Computed values

HSE06 on r²SCAN+rVV10 geometries run on wurtzite Al₀.₇₅Sc₀.₂₅N containing 33.3 at.% gallium relative to total cations, no applied stress, one SQS realization with cell contents Al₂₀Ga₁₆Sc₁₂N₄₈ (remark: this method missed its lab check) finished: calculated VBM–CBM gap (counting any defect levels) = 4.5 eV